First-principles data

[GGA-PBEsol] CuLa2LiO2S2 [P-4m2, tetragonal], neutral point defect v_Li, 32-atom cell, from the pure elements: defect formation enthalpy ΔHf = 2.47 eV
[GGA-PBEsol] L12 NiFe3 [Pm-3m, cubic], neutral point defect Fe_Ni, 32-atom cell, Ni-rich (remark: doubtful): defect formation enthalpy ΔHf = -0.12 eV
[r²SCAN] Al2Ti6P [P-62m, hexagonal], neutral point defect P_Al, 54-atom cell, from the pure elements: defect formation enthalpy ΔHf = -2.40 eV
[r²SCAN] TaHfSe2Te2 [P-1, triclinic], neutral point defect Te_Se (next to 2 Hf and 1 Ta), 24-atom cell, from the pure elements (remark: doubtful: it includes the strain energy of another functional's geometry): defect formation enthalpy ΔHf = 0.94 eV